| crystal | space group | case | theory | remark | nearest-neighbour distance d$_{NN}$ of Se (neighbour: O), charge +4 [Å] | off-center displacement of Se (charge state +4) [Å] | nearest-neighbour distance d$_{NN}$ of Se (neighbour: O), charge +2 [Å] | off-center displacement of Se (charge state +2) [Å] | nearest-neighbour distance d$_{NN}$ of Se (neighbour: Ti), charge 0 [Å] | off-center displacement of Se (charge state 0) [Å] |
|---|---|---|---|---|---|---|---|---|---|---|
| tetragonal BaTiO$_{3}$ | P4mm | selenium dopant on an oxygen site, on the 1b site with 2 Ti neighbours at a mean 2.05 Å | DD-RSH-CAM | the perfect host is probably unstable at 0 K | 1.74 | 0.99 | 1.84 | 0.14 | 2.36 | 0.11 |